hydroxylated monoclinic ZrO2(-111), with 4.5 bridging OH per nm², surface Zr atom (bonded to 7 O, and to O of the adsorbate; 1.2 Å below the adsorbate-free surface's top heavy atom) beside the adsorbed product of the step OH* + MeSO3H → O3SMe* + H2O, coverage 0.75 per nm²
functional: HSE06 ΔSCF on r2SCAN+rVV10 geometries
remark: its lab check passed, but had no case like this; its calibration, in a metal, may not carry over; the product may have lower forms; less sure for a transition metal in a compound
Zr 3d5/2 BE (vs. E_vac of the adsorbate-free surface, one-point calibration to experiment): 186.61 eV

Al-doped Ge (Fd-3m, 3.12 at.% substitutional Al, 1.4×10²¹ cm⁻³), periodic neutral impurities, r2SCAN lattice of the undoped host, spin-orbit coupling neglected, conduction band minimum taken at the L point
functional: r²SCAN
remark: not checked against measurements
hole–dopant coupling strength (RMS matrix element × cell volume, Δk = 0.78 Å⁻¹, 0.40 eV from the VBM): 67 eV Å³